Simulation summary

[PET-OMat-S (machine-learned potential)] Zr2FeIn (space group P4/mmm): V/N = 19.4 Å^3/atom